Computed values

With DFT-PBEsol, we obtain for ScCo3B in Pm-3m an elastic constant C44 of 82.00 GPa, a largest on-site spin moment of 0.418 Bohr magnetons, a ν_VRH of 0.270, an aggregate compressional wave velocity V_P of 7.095 km/s, an aggregate shear-wave velocity V_S of 3.983 km/s and a θ_D from the mean sound velocity of 592.4 K.

With MACE-MPA-0 (machine-learned potential), we obtain for barium gold aluminum oxide (Ba2AuAlO4) in No. 123 an elastic constant C44 of 31.94 GPa, a ν_VRH of 0.306, an aggregate compressional wave velocity V_P of 4.533 km/s, an aggregate shear-wave velocity V_S of 2.399 km/s and a θ_D from the mean sound velocity of 315.1 K.

With MACE-MPA-0 (machine-learned potential), we obtain for the Mg-Nb-Zn compound Mg2NbZn3 in No. 123 (remark: doubtful: it relaxed to a cell whose proportions differ from the given one's by over 8%) an elastic constant C44 of 47.68 GPa, a ν_VRH of 0.304, an aggregate compressional wave velocity V_P of 4.493 km/s, an aggregate shear-wave velocity V_S of 2.384 km/s and a θ_D from the mean sound velocity of 308.9 K.

Calculations on Mg2HgZn3Te6 in P3m1 with MACE-MPA-0 (machine-learned potential) yield an elastic constant C44 of 13.35 GPa, a ν_VRH of 0.322, an aggregate compressional wave velocity V_P of 3.426 km/s, an aggregate shear-wave velocity V_S of 1.754 km/s and a θ_D from the mean sound velocity of 183.3 K.

Calculations on Mg3Sb2O8 in R-3m with PET-OMAD-S+D3(BJ) (machine-learned potential) yield an elastic constant C44 of 130.2 GPa, a ν_VRH of 0.163, an aggregate compressional wave velocity V_P of 7.526 km/s, an aggregate shear-wave velocity V_S of 4.776 km/s and a θ_D from the mean sound velocity of 689.1 K.

Calculations on the Sc-Ag-Cu-Ga compound ScAgCuGa in No. 216 with DFT-PBEsol yield an elastic constant C44 of 48.03 GPa and a ν_VRH of 0.392.

Calculations on lanthanum indium silicide (LaInSi2) in No. 164 with PET-MAD-S 1.6 (machine-learned potential) yield an elastic constant C44 of 28.77 GPa, a ν_VRH of 0.298, an aggregate compressional wave velocity V_P of 4.386 km/s, an aggregate shear-wave velocity V_S of 2.353 km/s and a θ_D from the mean sound velocity of 271.3 K.

Calculations on Pb3S2Se in No. 164 with PET-MAD-S 1.6 (machine-learned potential) yield an elastic constant C44 of 40.32 GPa, a ν_VRH of 0.293, an aggregate compressional wave velocity V_P of 3.380 km/s, an aggregate shear-wave velocity V_S of 1.829 km/s and a θ_D from the mean sound velocity of 200.9 K.

With PET-OMat-S (machine-learned potential), we obtain for silver cadmium vanadium telluride (Ag2CdVTe4) in No. 121 an elastic constant C44 of 11.87 GPa, a ν_VRH of 0.395, an aggregate compressional wave velocity V_P of 3.011 km/s, an aggregate shear-wave velocity V_S of 1.254 km/s and a θ_D from the mean sound velocity of 132.4 K.

Calculations on magnesium silver iodide (MgAgI3) in No. 148 with PET-MAD-S 1.6 (machine-learned potential) yield an elastic constant C44 of 2.64 GPa, a ν_VRH of 0.309, an aggregate compressional wave velocity V_P of 2.145 km/s, an aggregate shear-wave velocity V_S of 1.127 km/s and a θ_D from the mean sound velocity of 115.1 K.

With PET-OMat-S (machine-learned potential), we obtain for WFe4 in I4/mmm an elastic constant C44 of 109.1 GPa, a ν_VRH of 0.321, an aggregate compressional wave velocity V_P of 5.191 km/s, an aggregate shear-wave velocity V_S of 2.663 km/s and a θ_D from the mean sound velocity of 383.9 K.

Calculations on the Ca-Ru-Zn compound CaRuZn2 in No. 123 with PET-OMAD-S (machine-learned potential) yield an elastic constant C44 of 59.09 GPa and a ν_VRH of 0.273.